crystal, space group, case, method, unrelaxed E_form [eV], variation of the total magnetic moment [μ_B]
cubic Zn4P6N12S, "I-43m, no. 217", "point defect Va_N (q = 0), nitrogen-rich environment", DFT (r2SCAN), 4.27, 1